DFT results

monoclinic Ag2HgSnSeS3 (space group Cm, #8) / HSEsol / E_f: -0.3 eV/atom
monoclinic CuMn6(P3O10)(P2O7)2 (space group P21/m, #11) / r2SCAN+U / net spin moment: 0.0 Bohr magnetons per atom
chalcopyrite lithium selenoindate / r2SCAN+rVV10 / calculated electronic band gap: 2.1 eV [experiment: LiInSe2 (orthorhombic, Pna21): band gap 2.86 eV (direct)]
monoclinic MgHg12Cd11O24 (10-2) (space group C2/m, #12) / r2SCAN / surface energy per unit area: 0.5 J/m²